Simulation summary

Within r2SCAN+rVV10, a single Co adatom on Nb(100) is found to have a closest Nb separation at the energetically most favourable adsorption site of 2.52 angstrom, a vertical adatom height in the most favourable adsorption site, referenced to the clean surface's outermost atom of 1.40 angstrom, a q_Bader at the most stable adsorption site of -0.84 e and an abs(μ_spin) on the adatom (Hirshfeld, lowest site) of 1.51 μB.